r2SCAN+U run on cubic barium nickelate (BaNiO3) [Pm-3m] finished: magnetic moment = 0.0 μB/atom
r²SCAN run on orthorhombic PbMgCdO4 [Cmc21] finished: magnetic moment = 0.0 μB/atom
r²SCAN run on hexagonal YPtAl [P-62m] finished: magnetic moment = 0.0 μB/atom
GGA-PBE run on CoNbF6 [Fm-3m] finished: magnetic moment = 0.2 μB/atom
r²SCAN run on orthorhombic NbNiBe4 [Cmmm] finished: magnetic moment = 0.0 μB/atom
r²SCAN run on monoclinic LiAgSnF6 [Pc] finished: magnetic moment = 0.0 μB/atom
GGA-PBE run on γ′-Fe3PdN finished: magnetic moment = 1.6 μB/atom
GGA-PBE run on orthorhombic NdCoGa [Pnma] (remark: 4f moments left out) finished: magnetic moment = 0.0 μB/atom
r2SCAN+rVV10 run on tetragonal NdAuBi2 [P4/nmm] (remark: 4f moments left out) finished: magnetic moment = 0.0 μB/atom
r2SCANh run on Sr2LuSbO6 [I4/m] finished: magnetic moment = 0.0 μB/atom
GGA-PBE run on cubic LiCoAl2 [Fm-3m] finished: magnetic moment = 0.0 μB/atom
rev-vdW-DF2 run on orthorhombic lead(II) oxide (PbO) [Cmcm] finished: magnetic moment = 0.0 μB/atom
r²SCAN run on rhombohedral Ba3Ho4O9 [R3] (remark: 4f moments left out) finished: magnetic moment = 0.0 μB/atom
GGA-PBE run on orthorhombic Li7Mn5As6 [C222] finished: magnetic moment = 0.0 μB/atom
GGA-PBE run on Ti2VH6 [P-3m1] finished: magnetic moment = 0.0 μB/atom
r²SCAN run on brucite Mg(OH)2 [P-3m1] finished: magnetic moment = 0.0 μB/atom